| formula | space group | case | functional | electron affinity [eV] |
|---|---|---|---|---|
| ordered Sc0.4In0.2Al0.4N | Imm2, orthorhombic | (0 1 0) slab, 6.6 Å thick | HSE12 | 1.75 |
| sodium mercury tin selenide Na2HgSnSe4 | I-4, tetragonal | (1 0 0) slab, 16.8 Å thick | HSE06 | 4.08 |